Calculated properties

magnesium indium telluride [I4̄2m] by r2SCAN+rVV10 → shear elastic modulus 15 GPa, Young's modulus 37 GPa